Calculated properties

Task: estimate the DFT-PBEsol result for the (10-10) surface of hexagonal-diamond Ge [P63/mmc] (3.5 Å film, hydrogen-capped).
Answer: electron affinity 3.40 eV

Task: estimate the revPBE+D3(BJ) result for the (0 1 0) surface plane of PbGeO4 [Cmmm] (slab thickness = 10.3 Å).
Answer: electron affinity 6.89 eV

Q: What does DFT (LDA) give for the (0 1 0) surface plane of Bi2Sb2Se3Te3 [C2/m] (slab thickness = 6.3 Å)?
A: The electron affinity is 4.66 eV.

When BN (cubic, F-43m) is measured, the electron affinity is -0.3 eV.
Task: estimate the HSE06@PBE result for the (10-10) surface plane of w-boron nitride (slab thickness = 4.4 Å).
Answer: electron affinity 1.03 eV

Experimentally, MoS2 (P63/mmc) has an electron affinity of 4 eV.
Task: estimate the r2SCAN+rVV10 result for a sheet of 3R-MoS2 [R3m] (2 layers) (remark: doubtful).
Answer: electron affinity 4.24 eV

Q: What does DFT-PBE give for the (11-20) surface plane of zinc silicon nitride (ZnSiN2) [R3m] (slab thickness = 9.3 Å)?
A: The electron affinity is 4.27 eV.

Task: estimate the DFT-PBE result for the (11-20) surface plane of ordered Cd0.5Zn0.5S [R3m] (slab thickness = 8.0 Å).
Answer: electron affinity 4.12 eV

Q: What does DFT-PBE give for the (1 0 0) surface plane of ordered Mg0.75Zn0.25O [I4/mmm] (slab thickness = 4.3 Å)?
A: The electron affinity is 2.67 eV.

Q: What does DFT-r2SCAN give for the (010) surface of Na3In2CoO6 [C2/m] (9.4 Å film)?
A: The electron affinity is 2.96 eV.

Q: What does DFT-r2SCAN give for the (0 1 0) surface plane of LiSbSe2 [Cm] (slab thickness = 11.4 Å)?
A: The electron affinity is 4.30 eV.

Q: What does PBEsol+D3(BJ) give for a nanosheet of ordered SnS1.5Se0.5 [Pm] (2 monolayers)?
A: The electron affinity is 5.40 eV.

Experimentally, Ta2O5 (phase not stated) has an electron affinity of 3.3 eV.
Q: What does vdW-DF-C09 give for the (010) surface of Ta2O5 [Pmmn] (6.5 Å film)?
A: The electron affinity is 3.65 eV.

Q: What does PBE+D3(BJ) give for a nanosheet of WMoSSe3 [Pmn2_1] (1L) (remark: doubtful)?
A: The electron affinity is 3.61 eV.

Task: estimate the DFT-HSE06 result for a nanosheet of BiSbSeTe2 [R3m] (1L) (remark: doubtful).
Answer: electron affinity 4.34 eV

Q: What does WC give for the (1 1 0) surface plane of LiSi2N3 [Cmc2_1] (slab thickness = 13.8 Å)?
A: The electron affinity is 1.76 eV.

Task: estimate the HSE06@PBE result for a slab cut parallel to the (0001) plane of silicon nitride (Si3N4) (~7 Å thick, outermost N replaced by P).
Answer: electron affinity 3.93 eV

Task: estimate the DFT-PBE result for the (1 0 0) surface plane of MgCd3HgTe5 [Imm2] (slab thickness = 7.0 Å).
Answer: electron affinity 3.94 eV

Q: What does DFT-PBE give for the (11-20) surface plane of MgCd2Te3 [P3m1] (slab thickness = 7.0 Å)?
A: The electron affinity is 3.69 eV.

Task: estimate the DFT-PBEsol result for the (11-20) surface plane of CuPt-ordered InP0.5As0.5 (slab thickness = 6.3 Å).
Answer: electron affinity 4.64 eV

Q: What does revPBE+D3(BJ) give for a nanosheet of InTeI [P2_1/c] (2 monolayers)?
A: The electron affinity is 4.44 eV.

Q: What does DFT-PBEsol give for the (11-20) surface of Cd2SSe [P3m1] (4.2 Å film)?
A: The electron affinity is 3.76 eV.

Q: What does DFT-r2SCAN give for the (1 0 0) surface plane of Ag2GeS3 [Cmc2_1] (slab thickness = 11.7 Å)?
A: The electron affinity is 4.34 eV.

Task: estimate the DFT (LDA) result for the (1 1 0) surface plane of zinc-blende Si0.5Ge0.5 (17.6 Å film with H-terminated surfaces).
Answer: electron affinity 3.79 eV

Q: What does PBE+D3(BJ) give for the (11-20) surface plane of wurtzite magnesium telluride (slab thickness = 13.8 Å)?
A: The electron affinity is 3.19 eV.